First-principles data

compound & system & theory & remark & result \\
\hline
gas-phase reaction SnH3Et → SnH2Et + H & - & ωB97M(2)//PBE0-D3(BJ) & - & bond dissociation enthalpy at 298 K 319.6 kJ/mol \\
gas-phase reaction Rh(acac)(cod) → Rh(cod) + acac & acac: acetylacetonato, cod: 1,5-cyclooctadiene & ωB97M(2)//PBE0-D3(BJ) & not checked against measurements & bond dissociation enthalpy at 298 K 446.4 kJ/mol \\
gas-phase reaction Mo(OtBu)5 → Mo(OtBu)4 + OtBu & - & ωB97M-V//PBE0-D3(BJ) & not checked against measurements; a ground state's spin is unsure & bond dissociation enthalpy at 298 K 261.2 kJ/mol; Gibbs energy of reaction at 298 K and 1 bar 199 kJ/mol; Gibbs energy of reaction at 500 K and 1 bar 157 kJ/mol; Gibbs energy of reaction at 700 K and 1 bar 115 kJ/mol \\
the gas-phase reaction Ta(NEt)(NEtMe)3 → Ta(NEt)(NEtMe)2 + NEtMe & - & r2SCAN-D4//PBE0-D3(BJ) & not checked against measurements & bond dissociation enthalpy at 298 K 354.0 kJ/mol \\
gas-phase reaction Mn(MeCp)(CO)3 → Mn(MeCp)(CO)2 + CO & - & ωB97M-V//PBE0-D3(BJ) & this method missed its lab check; unsure, as CCSD(T) disagrees; a ground state's spin is unsure & bond dissociation enthalpy at 298 K 180.4 kJ/mol; Gibbs energy of reaction at 298 K and 1 bar 128 kJ/mol; Gibbs energy of reaction at 500 K and 1 bar 92 kJ/mol; Gibbs energy of reaction at 700 K and 1 bar 56 kJ/mol \\
gas-phase reaction Mn(iPr-amd)2 → Mn(iPr-amd) + iPr-amd & iPr-amd: N,N'-diisopropylacetamidinato & PBE0-D3(BJ) & not checked against measurements & bond dissociation enthalpy at 298 K 383.7 kJ/mol; reaction entropy at 298 K and 1 bar 201 J/(mol K) \\
gas-phase reaction PbEt3 → PbEt2 + Et & - & CCSD(T)//PBE0-D3(BJ) & - & bond dissociation enthalpy at 298 K 88.8 kJ/mol \\
gas-phase reaction Zn(nBu)Cl → ZnCl + nBu & - & r2SCAN-D4//PBE0-D3(BJ) & the same calculation in ωB97M-V missed its lab check & bond dissociation enthalpy at 298 K 273.4 kJ/mol \\
gas-phase reaction Pt(CO)3 → Pt(CO)2 + CO & - & PBE0-D3(BJ) & not checked against measurements & bond dissociation enthalpy at 298 K 99.9 kJ/mol; reaction entropy at 298 K and 1 bar 146 J/(mol K) \\
gas-phase reaction MoCl(OiPr)4 → MoCl(OiPr)3 + OiPr & - & r2SCAN-D4//PBE0-D3(BJ) & not checked against measurements & bond dissociation enthalpy at 298 K 290.5 kJ/mol \\
gas-phase reaction BH2Br → BH2 + Br & - & PBE0-D3(BJ) & not checked against measurements & bond dissociation enthalpy at 298 K 442.6 kJ/mol; reaction entropy at 298 K and 1 bar 123 J/(mol K) \\
gas-phase reaction InCl3(NH2Me) → InCl3 + MeNH2 & - & r2SCAN-D4//PBE0-D3(BJ) & this method missed its lab check & bond dissociation enthalpy at 298 K 136.2 kJ/mol \\